| crystal | symmetry | case | method | mean transverse strain [%] |
|---|---|---|---|---|
| linzhiite (FeSi2) | - | +2% [001] uniaxial strain | r2SCAN | -0.428 |
| rhombohedral AcCsSeTe | R3m | -2.4% [0001] uniaxial strain | HSE06 | 0.627 |
| rhombohedral Al4C3 | - | -3% [1-100] uniaxial strain | r2SCAN | 0.668 |
| GeSi3C4 | P-4m2 | +3% uniaxial strain along [001] | r2SCAN | -0.679 |
| trigonal ordered GaP0.5Sb0.5 | P3m1 | -0.5% [1-100] uniaxial strain | r2SCAN | 0.106 |
| TiSi3C4 | P3m1 | +2.4% uniaxial strain along [0001] | r2SCAN | -0.312 |
| trigonal PtSnS4 | P-3m1 | +4.5% [1-100] uniaxial strain | r2SCAN+D3(BJ) | -1.653 |
| CsScS2 | P63/mmc | -4.5% uniaxial strain along [1-100] | HSE06 | 1.099 |
| BaMgAg2V2O8 | P-3 | +1.5% uniaxial strain along [1-100] | HSE06 | -0.516 |
| trigonal ordered W0.5Mo0.5S1.5Se0.5 | P3m1 | +1.2% [0001] uniaxial strain | r2SCAN+D3(BJ) | -0.040 |
| tetragonal Nb3Ta2Ti | P4/mmm | -3% [110] uniaxial strain | r2SCAN | 1.290 |
| InGa3PAs3 | R3m | +2% uniaxial strain along [1-100] | r2SCAN | -0.441 |
| rhombohedral GaS | R-3m | -1.5% [0001] uniaxial strain | r2SCAN+D3(BJ) | 0.122 |
| kesterite ZnAg2SiS4 | - | +1.6% [110] uniaxial strain | HSE06 | -0.569 |
| trigonal PtSeTe | P-3m1 | -1.5% [1-100] uniaxial strain | r2SCAN+D3(BJ) | 0.679 |
| Cs3AgTe | P63/m | -1.5% uniaxial strain along [0001] | r2SCAN | 0.329 |